MgTaRh2 (I4/mmm), (100) surface, 4.2 Å film
functional: PBEsol
D(E) averaged from about 0.2 eV below to about 0.2 eV above E_F: 0.763 states/eV per atom